Crystal & System & Method & Remark & ε$_{∞}$ (mean) \\
\hline
polar o-Hf$_{0.5}$Zr$_{0.5}$O$_{2}$ with 3.12% of the cations replaced by Ti & stress-free, one quasi-random Zr16Hf15TiO64 cell & LDA & not checked against measurements & 5.41 \\